DFT results

When rock-salt YAs (Fm-3m) is calculated with r2SCAN, with independent particles, the imaginary refractive index k of the film at 193 nm is 2.06 and the index of refraction of the film at 193 nm is 1.74.